Calculated properties

monoclinic HfO<sub>2</sub>, Os atom occupying a Hf lattice site (Os<sub>Hf</sub>), charge -3, spin 1/2, about C1 symmetry, nucleus: Hf with 7 O at 2.06 to 2.32 Å and 1 Os at 2.62 Å, 2.62 Å from the atom with the most spin by r2SCAN on HSE06 geometries (remark: hardly checked against measurements for such a metal; this charge is never the stable one; the isotropic part lacks core polarization) -> isotropic component of the ¹⁷⁷Hf hyperfine tensor -9.38 MHz, axial part (A∥ − A<sub>iso</sub>)/2 of the ¹⁷⁷Hf hyperfine tensor -0.64 MHz